beta-Si3N4, As-on-Si substitution, spin magnetic moments of 1 and 0 μB in charge states 0 and -1, respectively, metastable in charge state -1; r²SCAN (remark: one charge is never the lowest (negative U); one vibration describes it poorly; such values missed their lab check); dimensionless Huang–Rhys coupling constant S for the defect relaxing in charge state 0 from its charge -1 geometry: 34; effective mode energy in charge state 0, one-dimensional 0/-1 configuration coordinate: 35 meV; dimensionless Huang–Rhys coupling constant S for the defect relaxing in charge state -1 from its charge 0 geometry: 30; effective mode energy in charge state -1, one-dimensional 0/-1 configuration coordinate: 34 meV; FWHM at 0 K of the luminescence from electron capture by a centre of charge 0: 0.47 eV; luminescence band width at 0 K for capture of a hole by the defect with charge -1: 0.55 eV
α-quartz SiO2 (space group P3221), vacancy of Si, net spin 0 μB at charge 0 and 1 μB at charge -1, in a metastable form at charge -1; r²SCAN (remark: a lower electronic state was found; one charge is never the lowest (negative U); one vibration describes it poorly; from an extrapolated curve; such values missed their lab check); dimensionless Huang–Rhys coupling constant S for the defect relaxing in charge state -1 from its charge 0 geometry: 200
monoclinic HfO2 (space group P21/c), Si on Hf's site, net spin 0 μB at charge 0 and 1 μB at charge -1, in a metastable form at charge 0; HISS (remark: one vibration describes it poorly; such values missed their lab check); dimensionless Huang–Rhys coupling constant S for the defect relaxing in charge state 0 from its charge -1 geometry: 49; effective mode energy in charge state 0, one-dimensional 0/-1 configuration coordinate: 43 meV; effective mode energy in charge state -1, one-dimensional 0/-1 configuration coordinate: 31 meV
hexagonal GaN, Ge-on-N substitution, spin magnetic moments of 2 and 3 μB in charge states +3 and +2, respectively; DD-r²SCAN (remark: one charge is never the lowest (negative U); the same atoms are lower as another defect; the spin is unsure; one vibration describes it poorly; such values missed their lab check); dimensionless Huang–Rhys coupling constant S for the defect relaxing in charge state +3 from its charge +2 geometry: 21; effective mode energy in charge state +3, one-dimensional +3/+2 configuration coordinate: 31 meV; dimensionless Huang–Rhys coupling constant S for the defect relaxing in charge state +2 from its charge +3 geometry: 79; effective mode energy in charge state +2, one-dimensional +3/+2 configuration coordinate: 31 meV; FWHM at 0 K of the luminescence from electron capture by a centre of charge +3: 0.37 eV